Ge₂HfO₈Zr in I4̄, neutral Zr antisite on the Ge site (site 1 of 2), 24-atom simulation cell
functional: GGA-PBE
average outward displacement of the defect's nearest neighbors: 0.186 Å
largest displacement magnitude among host-lattice atoms: 0.190 Å